First-principles data

crystal; space group; case; method; ionization potential [eV]
Zn2FeAl3O8 (01-15) surface; R-3m, no. 166; outermost layer half a plane of Al, subsurface 2 O, from the bulk band edges; r2SCAN+U; 6.7